Simulation summary

AlW9 (P4/m, #83) by r²SCAN → net magnetic moment μ 0.0 μ_B/atom
WVAg4O8 (F-43m, #216) by r²SCAN (remark: the magnetic order is undecided) → net magnetic moment μ 0.1 μ_B/atom
NaLi4Mg4Zn5BeAl5Te20 (P1) by r²SCAN → net magnetic moment μ 0.0 μ_B/atom
YB3F12 (P3_121, #152) by r²SCAN → net magnetic moment μ 0.0 μ_B/atom
silver trifluoride (AgF3) (P6_122, #178) by r²SCAN → net magnetic moment μ 0.0 μ_B/atom
LaLuYO4HSe (R-3m, #166) by optB86b-vdW → net magnetic moment μ 0.0 μ_B/atom
Mg2Ag3AsO6 (C2/m, #12) by r2SCANh → net magnetic moment μ 0.0 μ_B/atom
IrScSr (P4/nmm, #129) by r²SCAN → net magnetic moment μ 0.0 μ_B/atom
Cd2Sr6As2S5 (R-3m, #166) by r²SCAN → net magnetic moment μ 0.0 μ_B/atom
AlZn2AgSe3S (Cm, #8) by r2SCAN+rVV10 → net magnetic moment μ 0.0 μ_B/atom
MgZnTe2 (P3m1) by optB86b-vdW → net magnetic moment μ 0.0 μ_B/atom
Ga3Au3Zr2Cs (P-6m2, #187) by r2SCAN+rVV10 → net magnetic moment μ 0.0 μ_B/atom